DFT results

When Si–C bond cleavage in the SiC or SiCO cluster model Si(OH)3-CH2SiH3 by OH⁻ in aqueous solution (1 further explicit water, etchant at 1 mol/L, associative path) is calculated with r²SCAN-D4/SMD//B3LYP-D4 (remark: this method missed its lab check; with so few waters the separated reactants lie too high, so the etchant seems too reactive), the ΔG of the reactant complex vs. separated reactants (25 °C) is -29.0 kJ mol⁻¹, the Gibbs energy of activation for TS1 measured from the separated reactants (Si-O formation and H transfer, 25 °C) is 24.1 kJ mol⁻¹, the Gibbs free energy of the intermediate (adduct) relative to the separated reactants at 25 °C is 2.6 kJ mol⁻¹, the ΔG_TS2 relative to the free reactants (Si-C breaking with H transfer, T = 25 °C) is 61.4 kJ mol⁻¹ and the free energy of the product complex with respect to the isolated reactants at 25 °C is -105.8 kJ mol⁻¹. When an interstitial Al atom in low-density a-SiO2 (mean over cells' lowest sites) is calculated with HSE06 on r²SCAN geometries (remark: not checked against measurements; the glass is a bond-switching model), the (0/+) charge transition level above the VBM is 4.90 eV. We ran rev-vdW-DF2//r²SCAN+rVV10 on MoO2Cl2 adsorbed on the hydroxylated (010) surface of β-Ga2O3 bearing 5.8 terminal OH/nm² and 5.8 bridging OH/nm² (coverage 0.73 per nm², intact) (remark: not checked against measurements) and found that its adsorbate binding energy Eb (more negative = stronger binding) is -1.29 eV. We ran r²SCAN on HSE06 geometries on a V(O) center in HfO4Zr (#7) (polar orthorhombic phase, Hf and Zr in alternate (001) planes, charge -1, spin 1/2, on the O site with 2 Hf and 2 Zr at a mean 2.19 Å, about C1 symmetry, nucleus: O with 2 Hf at 2.11 to 2.23 Å and 2 Zr at 2.15 to 2.25 Å, 2.15 Å from the atom with the most spin) and found that its ¹⁷O quadrupolar coupling constant CQ is -1.51 MHz and its Voronoi spin population of the atom is 0.033 electrons. We ran r²SCAN+rVV10 with HSE06 band edges on a Si(Te) center in hexagonal MoTe2 (in the growth that favours it most, with chemical potentials relative to the elements of -0.59 eV for Si and -0.3 eV for Te) (remark: not checked against measurements) and found that its energy of formation for net charge 0 with the electron chemical potential at the VBM is 1.92 eV and its formation energy with the Fermi level at midgap is 1.92 eV. We ran r²SCAN on r²SCAN+rVV10 geometries on intact adsorbed SiMe2(NMe2)2 on pristine Ir(111) (coverage 0.98 per nm²) and found that its work function after adsorption is 3.30 eV. When gaseous ZrS2 (name: zirconium disulfide) is calculated with ωB97M-V//ωB97X-D3(BJ), the S 3p contribution to the orbital from which the electron is removed in vertical ionisation is 95 % and the root-mean-square orbital radius r_rms of the electron removed by vertical ionization is 2.2 Å. When the etch step (*Cl)2(*N)AlCl → the surface without it + AlCl3(g) (AlCl3 leaving; once the site has reacted with 3 Cl2) on bare AlN(10-10) (0.93 nm² cell) is calculated with HSE06-D3(BJ)//r²SCAN+rVV10 (remark: not checked against measurements; no saddle was found), the reaction barrier is 2.76 eV. We ran HSE06 hybrid DFT on polar o-HfO2 with 12.5% of the cations replaced by Sm and 3.12% of the O sites left vacant as compensation (stress-free, one quasi-random Hf28Sm4O62 cell) (remark: not checked against measurements) and found that its bulk modulus (Voigt–Reuss–Hill average) is 195 GPa and its shear modulus G (VRH) is 91 GPa. When charge-compensated Mg-doped tetragonal ZrO2 (P42/nmc) with Mg on 3.12% of cation sites and vacancies on 1.56% of O sites (clamped to the polar phase's (111) plane at +1% biaxial strain, in its own lowest orientation, one quasi-random Zr31MgO63 cell) is calculated with DFT (PBEsol) (remark: the same calculation in r2SCAN+rVV10 missed its lab check), the ⟨ε^S⟩, static relative permittivity is 53.3, the static ε^S33 in the film frame, fourfold axis at ~55° to the film normal is 37.9, the smallest principal value of εr^S (static) is 20.3, the intermediate principal static dielectric constant at constant strain is 50.2 and the maximum principal value of the clamped static dielectric tensor (constant strain) is 89.5. We ran HISS on a regular C-C bond with added O near the interface of SiO2 on the polar faces of 4H-SiC (model 4) (1.1 Å into the 4H-SiC from interface 1, the Si face, (0001), of 4H-SiC against SiO2) (remark: one site in one model; shallow levels aren't counted; the passivant doesn't stay bonded at the defect; the defect moves or rebonds away from this site; includes a wider rearrangement of the stack) and found that its stable charge state at the VBM of 4H-SiC is 2 e and its stable charge q for a Fermi energy at the 4H-SiC conduction-band edge is 0.00 e. We ran B2GP-PLYP-D3(BJ)//ωB97X-D3(BJ) on the gas-phase ion-pair formation e⁻ + ZnMeBr → ZnBr⁻ + CH3⁺ + e⁻ (remark: not checked against measurements) and found that its Eth (thermochemical, 0 K) is 10.66 eV.